First-principles data

Compound; Case; Functional; Specific surface energy [J m⁻²]
β-NbNO; (001) face, 7.6 Å thin film; SevenNet-l3i5 (machine-learned potential); 1.09